Simulation summary

Within an optimally tuned hybrid (PBE-based), spinel MgSc2Se4 in Fd-3m is found to have a tuned short-range Fock exchange fraction α of 36.9 % and a spread of the Wannier function used for tuning of 2.44 Å².

Within an optimally tuned hybrid (PBE-based), CaLuAgTe3 in P21/m is found to have a tuned short-range Fock exchange fraction α of 36.8 % and a spread of the Wannier function used for tuning of 3.23 Å².

Within an optimally tuned hybrid (PBE-based), Bi₃GaCs₆ in P2₁/m is found to have a tuned short-range Fock exchange fraction α of 28.0 % and a spread of the Wannier function used for tuning of 5.46 Å².

Within an optimally tuned hybrid (PBE-based), chalcopyrite copper thiogallate in I4̄2d is found to have a tuned short-range Fock exchange fraction α of 25.1 % and a spread of the Wannier function used for tuning of 3.79 Å².

SnMgYLuO₆ in R3 was studied in an optimally tuned hybrid (PBE-based), where its tuned short-range Fock exchange fraction α equals 27.7 % and its spread of the Wannier function used for tuning equals 1.09 Å².

rubidium polyphosphate (RbPO₃) in P2₁/c was studied in an optimally tuned hybrid (PBE-based), where its tuned short-range Fock exchange fraction α equals 37.3 % and its spread of the Wannier function used for tuning equals 1.22 Å².

Within an optimally tuned hybrid (PBE-based), OsSbTe in P2₁/c is found to have a tuned short-range Fock exchange fraction α of 4.8 % and a spread of the Wannier function used for tuning of 2.68 Å².

Ag₅K₃F₁₆ in P422 was studied in an optimally tuned hybrid (PBE-based), where its tuned short-range Fock exchange fraction α equals 38.7 % and its spread of the Wannier function used for tuning equals 0.89 Å².

magnesium telluride (MgTe) in P4₂/mmc was studied in an optimally tuned hybrid (PBE-based), where its tuned short-range Fock exchange fraction α equals 41.6 % and its spread of the Wannier function used for tuning equals 2.81 Å².

Ta₂Cd₄O₉ in P3̄c1 was studied in an optimally tuned hybrid (PBE-based), where its tuned short-range Fock exchange fraction α equals 23.2 % and its spread of the Wannier function used for tuning equals 1.55 Å².

In2Se2S in Cc was studied in an optimally tuned hybrid (PBE-based), where its tuned short-range Fock exchange fraction α equals 28.9 % and its spread of the Wannier function used for tuning equals 2.15 Å².

tetragonal thallium indium selenide in I4/mcm was studied in an optimally tuned hybrid (PBE-based), where its tuned short-range Fock exchange fraction α equals 26.3 % and its spread of the Wannier function used for tuning equals 3.32 Å².